DFT results

- BiMgCs (#129), (100) face, 5.0 Å film: HSE12s calculated energy band gap 1.29 eV
- NbCr2Se5S (Cm): HSE06 hybrid DFT calculated energy band gap 0.00 eV
- Sn₅MgTe₆ (#12), (010) face, 6.6 Å film: DFT (PBEsol) calculated energy band gap 0.00 eV
- MnFe7 (Cmmm): DFT (PBEsol) calculated energy band gap 0.00 eV